First-principles data

Crystal & Space group & Case & Method & Computed E$_{g}$ (direct) [eV] \\
\hline
PbZn$_{3}$SSe$_{3}$ & No. 25 & constrained to the PbCd$_{3}$SSe$_{3}$ lattice & OFR2 & 1.365 \\
Tl$_{2}$SrPbBr$_{6}$ & No. 146 & - & hybrid DFT (HSE06) & 4.332 \\